Simulation summary

Sc6Au5Ga (Cmmm), (010) surface, 21.4 Å film | HSE06 hybrid DFT (remark: doubtful) | DOS within ~0.2 eV of E_F: 0.453 states/eV per atom
HfVS2Se2 (Cm), two-dimensional structure, 1 layer | DFT-LDA | DOS within ~0.2 eV of E_F: 0.567 states/eV per atom | spin polarization ratio near the Fermi energy: 79.50 % | maximum atom-resolved spin moment: 1.060 μ_B